beta-Ga2O3 in C2/m, vacancy of O next to a vacancy of O, charge +1, spin 1/2, on the O site with 3 Ga at a mean 1.91 Å and the O site with 3 Ga at a mean 1.87 Å, about C1 symmetry, nucleus: Ga with 5 O at 1.90 to 2.03 Å, 3.42 Å from the atom with the most spin | DD-PBE0 on HSE06 geometries (remark: this charge is never the stable one; the isotropic part lacks core polarization) | isotropic ⁶⁹Ga hyperfine coupling a 44.6 MHz | axial ⁶⁹Ga hyperfine coupling b (A∥ = a + 2b) 4.81 MHz
wurtzite GaN in P63mc, Ca on Ga's site next to Zn on Ga's site, charge -1, spin 1/2, about Cs symmetry, nucleus: Ga with 4 N at 1.92 to 1.94 Å, 1.92 Å from the atom with the most spin, mean of 2 alike | HSE (remark: the isotropic part lacks core polarization) | isotropic ⁶⁹Ga hyperfine coupling a -97.4 MHz | axial ⁶⁹Ga hyperfine coupling b (A∥ = a + 2b) 1.01 MHz